Simulation summary

With r2SCAN, we obtain for TiCoAl (P63/mmc, No. 194) an αs (opaque sample) of 45 %, a visible light transmission (VLT) through a 10 nm film of 16 %, a bandwidth of hyperbolic dispersion of 0.00 eV and an average interband ε₂ between 800 and 2500 nm of 29.

Calculations on MgPt2Zn6 (C2/m, No. 12) with r2SCAN yield an interband ε2 at 0.5 eV of 48, an interband ε2 at 0.75 eV of 50, an interband ε2 at 1 eV of 41, an interband ε2 at 1.25 eV of 27, an interband ε2 at 1.5 eV of 20 and an interband ε2 at 2 eV of 19.